Simulation summary

When a C dangling bond (backed by three Si, a C adatom over a second-layer C) with added NH2 near the interface of SiO2 on the polar faces of 4H-SiC (0.4 Å into the amorphous SiO2 from interface 1, the Si face, (0001), of 4H-SiC against SiO2) is calculated with DFT-r2SCAN (remark: one site in one model; the site was built around H, so may be tight; a lower structure may be missing; the passivant also bonds to other atoms; the defect moves or rebonds away from this site; not checked against measurements), the passivation reaction energy (negative if exothermic) exchanging atoms with N2 molecules and H2 molecules (Fermi level at mid-gap of 4H-SiC) is -1.56 eV and the NH3-based passivation reaction energy with 1/2 H2 by-product (negative if exothermic), Fermi energy at mid-gap of 4H-SiC is -0.57 eV.